DFT results

optB88-vdW//rev-vdW-DF2 gives the reaction CH3CH2I* → C2H5* + I* on Rh(111) precovered with 3.0 CH2CHCH2 per nm² (1.01 nm² cell) (remark: the same calculation in rev-vdW-DF2 missed its lab check on clean surfaces' barriers) a forward barrier Ea,fwd, referenced to the adsorbed reactant of 0.48 eV, an activation energy of the reverse reaction from the separately adsorbed products of 1.84 eV and a change in transition-state energy from the clean surface, with both energies relative to the gas of 0.41 eV.